Simulation summary

amorphous SiO<sub>2</sub> surface with an OH density of 4.1 nm⁻², reaction O-H* + LaCp3 → O-La(C5H5)2* + CpH (LaCp3 = tris(cyclopentadienyl)lanthanum) at a full inhibitor layer of (dimethylamino)trimethylsilane (bound by SiMe3(NMe2) + H* → SiC3H9* + C2H7N; 2.8 per nm²), cell footprint 1.45 nm² by r²SCAN+rVV10 (remark: a spectator ligand has slipped on or left its metal; one patch of a glass that a learned potential made; the slab has a lower form) -> H–C distance between the reacting atoms in the transition state 1.31 angstrom, La–O distance between the reacting atoms in the transition state 2.67 angstrom, O–H distance between the reacting atoms in the transition state 1.37 angstrom, shortest reacting La–C distance at the TS (of 5) 2.94 angstrom, transition-state La···C separation, maximum of 5 reacting pairs 2.98 angstrom
disordered RuO<sub>2</sub> layer on Ru(0001), with 3.8 OH per nm² (a model of ruthenium's native oxide), reaction O-H* + Ru(tmm)(CO)3 → O-Ru(CO)3(tmm·H)* (Ru(tmm)(CO)3 = tricarbonyl(trimethylenemethane)ruthenium) at a full inhibitor layer of pyridine (bound by pyridine → pyridine*; 1.9 per nm²), cell footprint 1.57 nm² by r²SCAN+rVV10 (remark: one patch of a glass that a learned potential made; the reference layer relaxed to a lower form) -> H–C distance between the reacting atoms in the transition state 1.29 angstrom, Ru–O distance between the reacting atoms in the transition state 2.99 angstrom, O–H distance between the reacting atoms in the transition state 1.39 angstrom, Ru–C distance between the reacting atoms in the transition state 2.55 angstrom
amorphous HfO<sub>2</sub> surface with an OH density of 6.7 nm⁻², reaction O-H* + HfCp(OMe)3 → O-Hf(OMe)3* + CpH (HfCp(OMe)3 = (cyclopentadienyl)trimethoxohafnium) at a full inhibitor layer of butanethiol (bound by BuSH + OH* → C4H9S* + H2O; 3.3 per nm²), cell footprint 1.19 nm² by r²SCAN+rVV10 (remark: one patch of a glass that a learned potential made) -> H–C distance between the reacting atoms in the transition state 1.39 angstrom, Hf–O distance between the reacting atoms in the transition state 2.11 angstrom, O–H distance between the reacting atoms in the transition state 1.27 angstrom, shortest reacting Hf–C distance at the TS (of 5) 2.83 angstrom, transition-state Hf···C separation, maximum of 5 reacting pairs 3.75 angstrom